{"formula": "AlGa7In2As10", "sg": "No. 1", "xc": "r²SCAN+rVV10", "shear modulus μ [GPa]": 43, "E-modulus [GPa]": 107}
{"formula": "Sc3Bi2Se", "sg": "Fddd", "xc": "r2SCAN", "shear modulus μ [GPa]": 41, "E-modulus [GPa]": 103}